DFT results

an isolated pair of neutral C and Ir atoms, lowest electronic state found by scalar-relativistic r2SCAN -> energy of the HOMO with the atoms 1.1 Å apart -4.98 eV, energy of the HOMO with the atoms 1.2 Å apart -5.27 eV, energy of the HOMO with the atoms 1.3 Å apart -5.54 eV, energy of the HOMO with the atoms 1.4 Å apart -5.58 eV
a-Si3N4 surface bearing 4.3 NH2 groups and 4.3 NH groups per nm², reaction [C4H10N]H* + RuO4 → [C4H10N]ORuO2(OH)* at a full inhibitor layer of butylamine (bound by BuNH2 → C4H11N*; 1.7 per nm²), less one molecule per cell,, 1.16 nm² cell, gas at 10 Pa by transition-state theory on optB88-vdW//r2SCAN+rVV10 (remark: not checked against measurements; a higher saddle may lie on the way; a lower path may exist; an unconfirmed saddle; its edge-sharing tetrahedra may be unusually reactive; one patch of a glass that a learned potential made; the adsorbed precursor is ionized, so this holds only at about one per cell; the slab has a lower form; with estimated vibrations) -> lg(r_net / s⁻¹) per site, competing pathways excluded, T = 150 °C -0.7, lg(r_net / s⁻¹) per site, competing pathways excluded, T = 250 °C -0.4, lg(r_net / s⁻¹) per site, competing pathways excluded, T = 350 °C -0.4
dissociation of adsorbed CH3CHO into adsorbed CH3CO and H on Ru(0001) by rev-vdW-DF2 (remark: not checked against measurements) -> reaction energy with each species adsorbed separately -0.56 eV
formation of the C2H4⁺/Ir(C2H4)⁻ ion pair in electron collisions with free Ir(C2H4)2 molecules by PBE0-D3(BJ)//ωB97X-D3(BJ) (remark: not checked against measurements; a ground state's spin is unsure) -> thermochemical threshold at 0 K 11.93 eV
pair of neutral Cu and Re atoms in vacuum, lowest electronic state found, spin-unrestricted by scalar-relativistic r2SCAN -> total spin squared ⟨S²⟩ at an interatomic distance of 1.4 Å 6.01, total spin squared ⟨S²⟩ at an interatomic distance of 1.5 Å 6.06, total spin squared ⟨S²⟩ at an interatomic distance of 1.6 Å 6.07, total spin squared ⟨S²⟩ at an interatomic distance of 1.8 Å 12.03, total spin squared ⟨S²⟩ at an interatomic distance of 2 Å 12.04, total spin squared ⟨S²⟩ at an interatomic distance of 2.2 Å 12.05
gas-phase reaction AlH2(nPr) → AlH3 + propene by transition-state theory on ωB97M-V//PBE0-D3(BJ) (remark: not checked against measurements; the saddle lies below the separated products) -> log10 of the first-order rate coefficient at the high-pressure limit, in s⁻¹, at 200 °C 0.5, log10 of the first-order rate coefficient at the high-pressure limit, in s⁻¹, at 300 °C 2.6, log10 of the first-order rate coefficient at the high-pressure limit, in s⁻¹, at 400 °C 4.1
LuOs3B2 (space group P6/mmm), r2SCAN structure by PBEsol + Boltzmann transport with a constant relaxation time (remark: the same calculation in r2SCAN missed its lab check on Hall coefficients for a constant mean free path; the mean Hall coefficient's sign depends on the scattering that is assumed) -> weak-field ordinary Hall coefficient at 295 K with the magnetic field along the a axis 1.93 ×10⁻¹⁰ m³/C, ordinary weak-field Hall coefficient at 295 K with the field along the c axis (negative for electron-like carriers) 3.22 ×10⁻¹⁰ m³/C, ordinary Hall effect (OHE) coefficient averaged over orientations at 295 K (weak field, negative for electrons) 2.36 ×10⁻¹⁰ m³/C
cubic gallium arsenide, interstitial H neighboring a missing Ga atom, charge 0, spin 1, about Cs symmetry, nucleus: As with 3 Ga at 2.44 to 2.46 Å, with the most spin, mean of 2 alike by r2SCAN on HSE06 geometries (remark: the ground state is unsure; the isotropic part lacks core polarization; in a test radical the isotropic part was over 25% off the all-electron value) -> isotropic part of the ⁷⁵As hyperfine interaction 138 MHz, ⁷⁵As anisotropic hyperfine constant b (A∥ = a + 2b) 63.8 MHz
NH3 adsorbed on 4H-SiC(0001) with monolayer OH termination of the top Si atoms, coverage 1.02 per nm², intact by RPA+rSE@PBEsol//r2SCAN+rVV10 (remark: not checked against measurements; an idealized termination) -> adsorption energy E_ads (negative = exothermic) -0.42 eV
surface step Si3H8(ads) → SiH3SiH2SiH2(ads) + H(ads) on CsCl-structured RuSi(110) with mixed Ru/Si termination by RPBE//rev-vdW-DF2 (remark: not checked against measurements; an adsorbate has partly split) -> reaction energy with each species adsorbed separately 0.15 eV
tetragonal (P42/nmc) Hf0.5Zr0.5O2 with In on 6.25% of the cation sites and Ta on 6.25% of the cation sites, stress-free, one quasi-random Hf14Zr14In2Ta2O64 cell by hybrid DFT (HSE06) (remark: not checked against measurements) -> computed band-gap energy (counting any defect levels) 5.51 eV
amorphous In-Ga-Zn oxide (In:Ga:Zn = 2:1:3), Zn atom (bonded to 4 O; to 5 O without the defect; 3.01 Å from the defect) at interstitial H (charge -1; as a hydroxyl; nearest metals Zn at 2.5 Å, Zn at 2.6 Å, In at 2.7 Å, In at 2.9 Å and Zn at 2.9 Å) by HSE06 on r2SCAN geometries (remark: such values missed their lab check; a learned potential made the glass; it may ionize in a larger cell; metals trap two of the electrons, and in HSE06 such forms are almost never as stable as charge +1) -> QCC C_Q for Zn-67 -25.8 MHz